{"formula": "reaction IrCp(CO)2(g) + 1/2 HCHO(g) → Ir(s) + CpH(g) + 5/2 CO(g)", "xc": "ωB97M(2) with measured sublimation enthalpies", "remark": "the same calculation in ωB97M-V missed its lab check", "ΔH_r at 298 K [eV]": 1.57}
{"formula": "reaction Ti(CH3)2Cp2(g) + 3 [Al(CH3)2Cl]2(g) + 13/2 H2(g) → Al3Ti(s) + 3 Al(CH3)Cl2(g) + 2 CpH(g) + 11 CH4(g)", "xc": "ωB97M-V with measured sublimation enthalpies and rev-vdW-DF2's formation energy of the solid", "remark": "this method missed its lab check", "ΔH_r at 298 K [eV]": -1.84}
{"formula": "the reaction Ti(N(CH3)2)4(g) + 1/2 [Al(N(CH3)2)3]2(g) + 1/2 H2(g) → TiAl(s) + 4 HN(CH3)2(g) + 3 CH3NCH2(g)", "xc": "ωB97M(2) with measured sublimation enthalpies and rev-vdW-DF2's formation energy of the solid", "remark": "the same calculation in ωB97M-V missed its lab check", "ΔH_r at 298 K [eV]": 5.90}
{"formula": "reaction Ti(N(CH3)2)4(g) + 2 SiH3CH3(g) → TiSi2(s) + 4 CH3NCH2(g) + 4 H2(g) + 2 CH4(g)", "xc": "ωB97M(2) with measured sublimation enthalpies and rev-vdW-DF2's formation energy of the solid", "remark": "the same calculation in ωB97M-V missed its lab check", "ΔH_r at 298 K [eV]": 3.34}
{"formula": "reaction Ru(CH2CHCH2)2(cod)(g) + 14 O2(g) → Ru(s) + 14 CO2(g) + 11 H2(g)", "case": "cod: 1,5-cyclooctadiene", "xc": "ωB97M(2) with measured sublimation enthalpies", "remark": "the same calculation in ωB97M-V missed its lab check", "ΔH_r at 298 K [eV]": -57.80}
{"formula": "reaction MoH2(EtCp)2(g) + 14 H2O(g) → Mo(s) + 14 CO(g) + 24 H2(g)", "xc": "ωB97M-V with measured sublimation enthalpies", "remark": "this method missed its lab check", "ΔH_r at 298 K [eV]": 17.80}
{"formula": "reaction 1/2 [RhCl(PF3)2]2(g) + 1/2 chd(g) → Rh(s) + 1/2 C6H6(g) + 2 PF3(g) + HCl(g)", "case": "chd: 1,3-cyclohexadiene", "xc": "ωB97M(2) with measured sublimation enthalpies", "remark": "the same calculation in ωB97M-V missed its lab check", "ΔH_r at 298 K [eV]": 0.95}
{"formula": "reaction 3 RhCp(CO)2(g) + 8 SiH2I2(g) → Rh3Si4(s) + 3 CpH(g) + 4 SiI4(g) + 6 CO(g) + 13/2 H2(g)", "xc": "ωB97M(2) with measured sublimation enthalpies and rev-vdW-DF2's formation energy of the solid", "remark": "the same calculation in ωB97M-V missed its lab check", "ΔH_r at 298 K [eV]": -2.45}
{"formula": "reaction Ni(CH2CHCH2)Cp(g) + 2 SiH4(g) → NiSi2(s) + 4 C2H2(g) + 5 H2(g)", "xc": "ωB97M-V with measured sublimation enthalpies and rev-vdW-DF2's formation energy of the solid", "remark": "this method missed its lab check", "ΔH_r at 298 K [eV]": 5.37}
{"formula": "reaction 2 Ni(dmap)2(g) + SiH3N(CH3)2(g) → Ni2Si(s) + 4 CH3N(CH3)CH2C(CH3)O(g) + CH3NCH2(g) + 4 H2(g)", "case": "dmap: 1-dimethylamino-2-propoxide", "xc": "ωB97M-V with measured sublimation enthalpies and rev-vdW-DF2's formation energy of the solid", "remark": "this method missed its lab check", "ΔH_r at 298 K [eV]": 0.96}
{"formula": "reaction [AlH(CH3)2]3(g) + RuO4(g) → RuAl(s) + 2 Al(CH3)3(g) + 5/4 O2(g) + 3/2 H2O(g)", "xc": "ωB97M-V with measured sublimation enthalpies and rev-vdW-DF2's formation energy of the solid", "remark": "this method missed its lab check", "ΔH_r at 298 K [eV]": -3.56}
{"formula": "reaction Ru(CO)5(g) + 3 [AlH(CH3)2]2(g) → RuAl6(s) + 5 CO(g) + 6 CH3(g) + 6 CH4(g)", "xc": "CCSD(T) with measured sublimation enthalpies and rev-vdW-DF2's formation energy of the solid", "ΔH_r at 298 K [eV]": 8.14}
{"formula": "the reaction 3 Mo(N(CH3)2)4(g) + SiH3CH3(g) → Mo3Si(s) + 12 CH3NCH2(g) + 7 H2(g) + CH4(g)", "xc": "ωB97M(2) with measured sublimation enthalpies and rev-vdW-DF2's formation energy of the solid", "remark": "the same calculation in ωB97M-V missed its lab check", "ΔH_r at 298 K [eV]": 5.35}
{"formula": "the reaction 3 IrCp(CO)2(g) + 10 SiH2I2(g) → Ir3Si5(s) + 3 CpH(g) + 5 SiI4(g) + 6 CO(g) + 17/2 H2(g)", "xc": "ωB97M-V with measured sublimation enthalpies and rev-vdW-DF2's formation energy of the solid", "remark": "this method missed its lab check", "ΔH_r at 298 K [eV]": -3.13}
{"formula": "net deposition reaction IrF6 (g) + 4⁄5 Si2H6 (g) -> IrSi (s) + 3⁄5 SiHF3 (g) + 21⁄5 HF (g)", "xc": "CCSD(T) with measured sublimation enthalpies and rev-vdW-DF2's formation energy of the solid", "ΔH_r at 298 K [eV]": -12.11}
{"formula": "reaction NbI5(g) + 17/3 SiH4(g) → NbSi2(s) + 2/3 SiHI3(g) + 3 SiH3I(g) + 13/2 H2(g)", "xc": "ωB97M(2) with measured sublimation enthalpies and rev-vdW-DF2's formation energy of the solid", "remark": "the same calculation in ωB97M-V missed its lab check", "ΔH_r at 298 K [eV]": -2.63}